Computed values

Compound & System & Method & Remark & Result \\
\hline
atomic H adsorbed on bare C54-TiSi2(001) & coverage 0.64 per nm² & RPBE & the thin slab distorts; the surface is metastable, as it has a lower form & shortest bond from adsorbate H to surface Ti 2.02 Å \\
PH3 adsorbed at the bare TiN(111) surface terminated by Ti atoms & coverage 1.08 per nm², intact & rev-vdW-DF2 & at best metastable, as a reacted form is lower in r2SCAN+rVV10 & shortest bond from adsorbate H to surface Ti 1.80 Å \\
Ta(NMe2)5 adsorbed on bare rutile TiO2(110) & coverage 0.87 per nm², intact & r2SCAN+rVV10 & the gap nearly closes, so it's sensitive to the cell and method & shortest bond from adsorbate H to surface Ti 2.24 Å; largest adsorption-induced change in Ta-N bond length 0.046 Å; largest adsorption-induced change in C-H bond length 0.025 Å; largest adsorption-induced change in C-N bond length -0.020 Å \\